1. TaRh6Pt5 (Cmmm), neutral Pt vacancy (site 2 of 3), 36-atom cell: r2SCAN average outward displacement of the defect's nearest neighbors -0.050 angstrom, maximum host-atom displacement Δr_max 0.074 angstrom
2. HfTiCu2Ge4 (P4mm), neutral Ti vacancy, 32-atom cell: r2SCAN average outward displacement of the defect's nearest neighbors -0.029 angstrom, maximum host-atom displacement Δr_max 0.063 angstrom
3. Mg3Y3PdAuCu (P3), neutral Y vacancy defect, periodic cell with 27 atoms: r2SCAN average outward displacement of the defect's nearest neighbors -0.057 angstrom, maximum host-atom displacement Δr_max 0.382 angstrom
4. Sc4Pd2NiZn (R-3m), neutral Ni vacancy defect, periodic cell with 32 atoms: r2SCAN average outward displacement of the defect's nearest neighbors 0.006 angstrom, maximum host-atom displacement Δr_max 0.033 angstrom